First-principles data

Formula & Symmetry & Functional & Average distance from the V site to its 11 nearest neighbors [Å] \\
\hline
VNbAs2P2 & Cm, No. 8 & r2SCAN & 2.726 \\
VP2 & C2/m & r2SCAN & 2.603 \\